Simulation summary

[transition-state theory on ωB97M-V//r2SCAN+rVV10 with a CCSD(T) cluster correction] α-cristobalite SiO2(101) surface with a single-silanol density of 4.9 nm⁻², reaction O-V(NEtMe)3* → O-VH(NEtMe)2* + MeN=CHMe (β-hydride elimination; following O-H* + V(NEtMe)4 → O-V(NEtMe)3* + HNEtMe; the grafted V is bonded to one O of the surface), 1.63 nm² cell (remark: not checked against measurements; the products lie above the transition state): log10 of the rate constant of crossing the barrier in s⁻¹ (100 °C) = -12.3, log10 of the rate constant of crossing the barrier in s⁻¹ (200 °C) = -7.1, log10 of the rate constant of crossing the barrier in s⁻¹ (300 °C) = -3.6, log10 of the rate constant of crossing the barrier in s⁻¹ (400 °C) = -1.2
[transition-state theory on HSE06-D3(BJ)//r2SCAN+rVV10 with a CCSD(T) cluster correction] β-Si3N4(0001) with 6.0 NH2 and 6.0 NH per nm², reaction N-SiH2(NEt2)* + NH2 → N-SiH2(NH2)* + NEt2 (ligand's substitution by a radical; following N-H* + SiH2(NEt2)2 → N-SiH2(NEt2)* + HNEt2; the grafted Si is bonded to one NH of the surface), 1.50 nm² cell (remark: not checked against measurements): log10 of the rate constant of crossing the barrier in s⁻¹ (from the start of the path, 300 °C) = 7.7, log10 of the rate constant of crossing the barrier in s⁻¹ (from the start of the path, 400 °C) = 8.2